formula, space group, method, result
SrPtSbO6, P312, r2SCAN meta-GGA, "color coordinate L* 38; CIELAB a* (+ red, − green) 0.00; color parameter b* -5; colour coordinate C* (CIELAB) 5"
Fe5CoPt4, Pmmm, r2SCAN meta-GGA, N(E_F) 0.59 per eV per atom
monoclinic vanadium chromium arsenide (VCr₃As₄), No. 10, HSE06 hybrid DFT, calculated band gap E_g 0.00 eV
monoclinic thallium actinium plutonium sulfide (Tl₃Ac₂PuS₆), No. 12, r²SCAN+rVV10 shifted to the HSE06 gap, refractive index extrapolated to infinite wavelength 2.31; electronic part of the relative permittivity (ε_el) 5.35; refractive index at a wavelength of 589 nm 2.40; double refraction at long wavelengths 0.027; 589 nm birefringence 0.035; Abbe coefficient 21
cubic intermetallic Ca₃Ni₄Sn₄, No. 217, r2SCAN meta-GGA, mean Bader charge on calcium atoms 1.36 e; mean Bader charge on nickel atoms -0.50 e; mean Bader charge on tin atoms -0.52 e
rhombohedral sodium dizirconium tris(phosphate), No. 167, r²SCAN+SOC, spin-orbit-induced spin splitting in the valence band 0.00 meV; valence-band linear Rashba/Dresselhaus spin-splitting coefficient 0.00 eV Å; CB spin splitting 0.00 meV; conduction-band spin-splitting constant α 0.00 eV Å
Ag3Ga2Sn, Cmcm, r2SCAN meta-GGA, plasma frequency ω_p 6.57 eV; rms band velocity at the Fermi level 9.87 ×10⁵ m/s; bulk resistivity × electron mean free path 12.0 ×10⁻¹⁶ Ω m²; lowest Drude plasma frequency 6.06 eV; largest principal plasma frequency 6.97 eV; ρ_0λ along the best axis 10.5 ×10⁻¹⁶ Ω m²
orthorhombic intermetallic Ti₃Zn₂Sn, No. 65, r2SCAN meta-GGA, mean Ti Bader volume 12.7 Å3; mean Zn Bader volume 18.4 Å3; mean Sn Bader volume 25.7 Å3
tetragonal lanthanum platinum zinc germanide (La₂PtZn₄Ge₃), No. 115, r2SCAN meta-GGA, interband ε_2 at 0.5 eV 41; interband ε_2 at 0.75 eV 25; interband ε_2 at 1 eV 23; interband ε_2 at 1.25 eV 22; interband ε_2 at 1.5 eV 23; interband ε_2 at 2 eV 25
tetragonal intermetallic SrIr₂InSn, No. 129, r2SCAN meta-GGA, "bare Drude plasma energy 3.71 eV; minimum principal-axis bare plasma energy ħω_p,min 3.48 eV; lowest volume plasmon energy E_p 12.88 eV; Q_LSP (−ε′/ε″) at 633 nm 0.25; solar-weighted absorptance of an optically thick sample 41 %; light transmittance τ_v of a 10 nm layer 28 %"
tetragonal strontium telluride (SrTe₃), No. 123, r²SCAN+rVV10, plasma frequency ω_p 7.30 eV; rms band velocity at the Fermi level 15.2 ×10⁵ m/s; bulk resistivity × electron mean free path 14.1 ×10⁻¹⁶ Ω m²; lowest Drude plasma frequency 7.15 eV; largest principal plasma frequency 7.38 eV; ρ_0λ along the best axis 14.0 ×10⁻¹⁶ Ω m²
rhombohedral KPrSSe, No. 160, r²SCAN+rVV10, V/N 29.4 Å3/atom
trigonal intermetallic Ba₆Rh₂Pt, No. 162, r2SCAN meta-GGA, mean Bader charge on barium atoms 0.92 e; mean Bader charge on rhodium atoms -1.81 e; mean Bader charge on platinum atoms -1.77 e
monoclinic intermetallic MnNi₂, No. 12, r2SCAN meta-GGA, magnetization 1.69 T; spin polarization at the Fermi level -35 %
cubic intermetallic FeNiRuAl, No. 216, r2SCAN meta-GGA, E_f -0.41 eV/atom
tetragonal gallium zirconium selenide (GaZrSe), No. 139, r2SCAN meta-GGA, interband ε_2 at 3 eV 14; interband ε_2 at 5 eV 11